Simulation summary

PbCu₂ in I4/mmm, #139 by DFT (r2SCAN) → electronic density of states near the Fermi level (within about 0.2 eV) 0.394 states/eV per atom, mean Fermi velocity ⟨v_F⟩ 9.601 10⁵ m/s
CoAuNi₂Si₄ in Pm, #6, -2% (001) biaxial strain by DFT (PBEsol) → electronic density of states near the Fermi level (within about 0.2 eV) 0.319 states/eV per atom, mean in-plane normal stress in the tension-positive convention -5.899 GPa
CrB-type YGe in Cmcm, #63 by DFT (LDA) → electronic density of states near the Fermi level (within about 0.2 eV) 0.491 states/eV per atom, mean Fermi velocity ⟨v_F⟩ 4.622 10⁵ m/s
Mg₅LaY₄ in P4/mmm, #123, -1.5% axial strain in the [100] direction by DFT (PBE) → electronic density of states near the Fermi level (within about 0.2 eV) 1.230 states/eV per atom, strain energy 0.358 meV atom⁻¹, uniaxial stress (+ tensile, − compressive) -0.323 GPa
Sn₃Si₃C₂ in P3m1, #156 by MS2 → electronic density of states near the Fermi level (within about 0.2 eV) 0.342 states/eV per atom
dhcp Al in P6₃/mmc, #194, +2% (0001) biaxial strain by revPBE → electronic density of states near the Fermi level (within about 0.2 eV) 0.423 states/eV per atom, mean Fermi velocity ⟨v_F⟩ 12.80 10⁵ m/s, strain energy 6.670 meV atom⁻¹, mean in-plane normal stress in the tension-positive convention 2.819 GPa
cubic Cu₂Te, at a pressure of 9 GPa by PW91+SOC → electronic density of states near the Fermi level (within about 0.2 eV) 0.045 states/eV per atom
Hf₃N₂ in R3m, #160, +1.5% equibiaxial strain in (0001), other strain components zero by DFT (PBEsol) → electronic density of states near the Fermi level (within about 0.2 eV) 0.629 states/eV per atom, strain energy 9.052 meV atom⁻¹, mean in-plane normal stress in the tension-positive convention 6.797 GPa
CoAg in P-6m2, #187 by DFT (PBEsol) → electronic density of states near the Fermi level (within about 0.2 eV) 1.171 states/eV per atom, mean Fermi velocity ⟨v_F⟩ 3.013 10⁵ m/s, DOS spin polarization near E_F -73.90 %, max. atomic spin moment m_s 1.806 μ_B
S in Pbam, #55, ε = +2% along [001], all other strain components zero by r2SCAN+rVV10 → electronic density of states near the Fermi level (within about 0.2 eV) 0.483 states/eV per atom, mean Fermi velocity ⟨v_F⟩ 7.432 10⁵ m/s
Sn₄Ge₃C₃ in Imm2, #44 by DFT (PBE) → electronic density of states near the Fermi level (within about 0.2 eV) 0.242 states/eV per atom
WTa₃N₄ in P2/m, #10 by rSCAN → electronic density of states near the Fermi level (within about 0.2 eV) 0.342 states/eV per atom
FeCo₂CSn in P4/mmm, #123, under +2.25% shear between [001] and [110] by DFT (PBE) → electronic density of states near the Fermi level (within about 0.2 eV) 0.686 states/eV per atom, DOS spin polarization near E_F 4.69 %, max. atomic spin moment m_s 1.297 μ_B, strain energy 1.342 meV atom⁻¹, σ_shear 1.566 GPa
SbTaBi₂I₂ in P-6m2, #187 by DFT (LDA) → electronic density of states near the Fermi level (within about 0.2 eV) 0.711 states/eV per atom
L10 FeNi in P4/mmm, #123 by DFT (r2SCAN) → electronic density of states near the Fermi level (within about 0.2 eV) 0.567 states/eV per atom, mean Fermi velocity ⟨v_F⟩ 5.234 10⁵ m/s, DOS spin polarization near E_F -50.91 %, max. atomic spin moment m_s 2.842 μ_B [experimental value: Fe0.5Ni0.5 (alloy, Fm-3m): ordered moment 2.54 μB (single crystal, for Fe, 300 K, disordered, neutron scattering)]
CsK in Pm-3m, #221, -1% (001) biaxial strain by DFT (PBEsol) → electronic density of states near the Fermi level (within about 0.2 eV) 0.975 states/eV per atom, mean Fermi velocity ⟨v_F⟩ 4.319 10⁵ m/s, strain energy -0.197 meV atom⁻¹, mean in-plane normal stress in the tension-positive convention 0.013 GPa
CoNiAl₂ in Pm, #6, +1.6% (001) biaxial strain by DFT (PBE) → electronic density of states near the Fermi level (within about 0.2 eV) 0.643 states/eV per atom, DOS spin polarization near E_F -15.58 %, max. atomic spin moment m_s 0.528 μ_B
TiTaW in Imma, #74 by DFT (PBE) → electronic density of states near the Fermi level (within about 0.2 eV) 0.931 states/eV per atom
Nb₃C₂ in P6₃/mmc, #194 by DFT (LDA) → electronic density of states near the Fermi level (within about 0.2 eV) 0.695 states/eV per atom
RhCo in P-6m2, +3% biaxial strain in the (0001) plane, other dimensions held by rev-vdW-DF2 → electronic density of states near the Fermi level (within about 0.2 eV) 1.210 states/eV per atom, mean Fermi velocity ⟨v_F⟩ 3.325 10⁵ m/s, DOS spin polarization near E_F -16.70 %, max. atomic spin moment m_s 1.941 μ_B, strain energy 34.63 meV atom⁻¹, mean in-plane normal stress in the tension-positive convention 13.91 GPa
NbTi2Si6 in C222 by RPBE → electronic density of states near the Fermi level (within about 0.2 eV) 0.307 states/eV per atom
Fe₂Pt₃Ni₃ in P-4m2, #115 by SCAN → electronic density of states near the Fermi level (within about 0.2 eV) 0.557 states/eV per atom, DOS spin polarization near E_F -49.54 %, max. atomic spin moment m_s 3.436 μ_B
Ga₃PSb₂ in P3m1, #156, at the lattice parameters of Ga₃AsSb₂ by DFT (PBE) → electronic density of states near the Fermi level (within about 0.2 eV) 0.061 states/eV per atom
NbWC₂ in R-3m, #166 by DFT (PBE) → electronic density of states near the Fermi level (within about 0.2 eV) 0.412 states/eV per atom, mean Fermi velocity ⟨v_F⟩ 7.080 10⁵ m/s